Calculated properties

KNO2 (space group P21/c), (001) surface, 10.1 Å film by PBEsol => specific surface energy 0.10 J/m2
ordered Mg0.5Zn0.5Sc(1 1 0) surface (space group P4/mmm, tetragonal), 4.7 Å film by PBEsol => work function 3.53 eV
Pt2Pd2Ni5(1 0 0) surface (space group C2/m, monoclinic), 10.4 Å film by HSE06 => magnetization M 0.72 μB/atom
Hf2VCN2 (space group P3m1), (11-20) surface, 9.4 Å film by PBEsol => density of states within about 0.2 eV of the Fermi energy 0.394 states/eV per atom
VCo3Ga2 (space group P4/mmm, tetragonal) by r2SCAN => mean atomic volume 11.5 A^3/atom
Ti3AlP (space group Cmcm) by LDA (remark: doubtful: it includes the strain energy of another functional's geometry) => E_form -0.62 eV/atom
YAgSSe (space group R-3m), Br substituting for S, 1 in 8 by PBEsol => computed largest energy gap near the Fermi level 1.513 eV, computed energy gap between occupied and unoccupied states 0.000 eV
Zr2TiC (space group P-6m2, hexagonal) by HSE06 (remark: doubtful: the average over energy may be far from the value at the Fermi level itself, and can even change the other way) => density of states within about 0.4 eV of the Fermi energy 0.519 states/eV per atom
ordered LiBa0.5Sr0.5Bi (space group C2/m, monoclinic) by HSE06 => mean atomic volume 31.3 A^3/atom
AlAsSe3 (space group C2/m, monoclinic), neutral Ar interstitial, 30-atom cell by r2SCAN+D3(BJ) => largest displacement of a host atom 0.336 Å
Ti3MoC4(11-20) surface (space group R-3m, rhombohedral), 7.6 Å film by rev-vdW-DF2 => work function 4.15 eV
WNi2(10-10) surface (space group P6/mmm, hexagonal), 14.0 Å film by PBEsol+SOC => density of states within about 0.2 eV of the Fermi energy 0.841 states/eV per atom
Sc5RuAu4 (space group P4/mmm, tetragonal) by PET-MAD-S 1.6 (machine-learned potential) => elastic constant C44 52.36 GPa, polycrystalline Poisson's ratio ν (Hill average) 0.310
Y2NiCuC (space group P4/mmm), neutral C-on-Ni antisite, 30-atom cell, from the pure elements by PET-OMat-S (machine-learned potential) => defect formation enthalpy ΔH_f 1.68 eV
Cu4Sn3Pb5 (space group P-43m, cubic) by PBEsol => E_form 0.13 eV/atom
Co2PtNi (space group I4/mmm, tetragonal) by EAM (force field) (remark: without LO-TO splitting) => ω_max(Γ) 280 cm^-1
V5Al2 (space group C2/m) by HSE06 => density of states within about 0.2 eV of the Fermi energy 0.617 states/eV per atom
ScBiSe3(0 1 0) surface (space group P2_1/m, monoclinic), 7.9 Å film by r2SCAN => specific surface energy 0.49 J/m2
ordered inverse spinel Mg2TiO4, Mg-site As (6-fold site), 1 in 8 by r2SCAN (remark: doubtful) => computed largest energy gap near the Fermi level 1.603 eV
Mg3CoAu2 (space group P4/mmm, tetragonal) by r2SCAN (remark: doubtful: the average over energy may be far from the value at the Fermi level itself, and can even change the other way) => density of states within about 0.4 eV of the Fermi energy 0.501 states/eV per atom
Cu3VS2Se2 (space group Cmm2) by r2SCAN => a-axis length 7.618 Å, lattice constant b 7.884 Å, lattice constant c 5.475 Å, mass density 4.682 g cm⁻³, average nearest-neighbor distance 2.266 Å, Se–neighbour distance averaged over the 4 closest atoms 2.395 Å
RhCoP(1 0 0) surface (space group P4/nmm, tetragonal), 3.5 Å film by r2SCAN+SOC => magnetization M 0.36 μB/atom
Ni2In3 (space group P-3m1), Y substituting for In (6-fold site), 1 in 18 by r2SCAN => density of states within about 0.4 eV of the Fermi energy 0.339 states/eV per atom
Sn2Se3(0 0 1) surface (space group Pnma, orthorhombic), 14.3 Å film by r2SCAN+rVV10 => electron affinity (EA) 4.72 eV
Pb2OClI (space group C2/m, monoclinic), O-site S, 1 in 6 by r2SCAN => a-axis length 6.403 Å, lattice constant b 13.62 Å, lattice constant c 6.694 Å, average distance from the impurity site to the 4 nearest atoms 2.715 Å, ΔV_atom/V_atom 4.237 %
Nb6Mn5Ru (space group Immm, orthorhombic) by r2SCAN (remark: without LO-TO splitting) => ω_max(Γ) 272 cm^-1
Mg3RhAg2(1 0 1) surface (space group P4/mmm, tetragonal), 9.1 Å film by MS1 (remark: doubtful: it includes the strain energy of another functional's geometry) => specific surface energy 1.37 J/m2
B1 CrN, Cr-site Ga, 1 in 16 by HSE06 (remark: not the ground state; doubtful) => total magnetization of the cell 45 μ_B
TiS2 (space group R3m, rhombohedral), 2D sheet, 5 layers by HSE06+D3(BJ) (remark: doubtful: this k-mesh is coarse for a metal) => VBM depth below vacuum 6.43 eV
CaIrSn3(1 0 0) surface (space group I4mm, tetragonal), 9.5 Å film by PBEsol => work function 4.07 eV
beta-TeO3(10-10) surface, 5.7 Å film by r2SCAN => VBM depth below vacuum 8.91 eV
Ti2Se (space group C2/m) by PBEsol => computed band gap 0.00 eV